formula, space group, system, theory, remark, result
full-Heusler Rh2MnSi, -, -, PBE, -, formation energy from the elements -0.54 eV per atom
MnP-type NiSi, #62, under 15 GPa, PET-OMAD-S (machine-learned potential), -, wavenumber of the lowest-lying optical phonon at the Brillouin zone centre (negative if imaginary) 175.4 cm⁻¹
WCrO6, -, "freestanding sheet, using the WMoO6 cell parameters", PBE, doubtful, average distance from each atom to its closest neighbor 1.738 Å; distance between the outermost atomic planes 6.066 Å; average nearest-neighbor distance at the 5-coordinate Cr site 1.866 Å
Al2B2N3As, Pmm2, -, rVV10, -, cell volume per atom 14.4 Å³/atom
LiPbBi, F-43m, -, revPBE, -, wavenumber of the lowest-lying optical phonon at the Brillouin zone centre (negative if imaginary) 81.13 cm⁻¹
monoclinic SnSi5C6, #8, under biaxial strain of -3.6% in the (001) plane, r²SCAN, -, length of lattice vector a 11.34 Å; lattice parameter b 3.036 Å; lattice parameter c 7.646 Å; crystal density 4.332 g/cc; average distance from each atom to its closest neighbor 1.870 Å; shortest bond length from Sn to its first coordination sphere 2.038 Å
MgCdCl4, -, freestanding sheet, HSE06, -, CBM depth below vacuum 3.05 eV
hexagonal Ba3C, #193, -, PBE, -, DOS near EF (about ±0.2 eV) 0.938 states/eV per atom
LiNbO3-type MgSiO3, -, under biaxial strain of -1.2% in the (0001) plane, RPBE, -, hole effective mass mh* harmonically averaged over directions 1.792 m_e
cubic Fe7Ni, #229, -, EAM (force field), -, cell volume per atom 11.4 Å³/atom
trigonal In3GaSe3S, #156, applied [1-100]–[0001] shear of +6.75%, r2SCAN+D3(BJ), -, average distance from each atom to its closest neighbor 2.566 Å; shortest bond length from In to its first coordination sphere 2.531 Å; maximum first-shell bond length around indium 2.781 Å
hexagonal TaNb4VN6, #174, "+2% [1-100] uniaxial strain, lateral dimensions fixed", PBEsol, -, DOS near EF (about ±0.4 eV) 0.220 states/eV per atom; E_strain 6.493 meV/atom; uniaxial stress σ (positive in tension) 9.768 GPa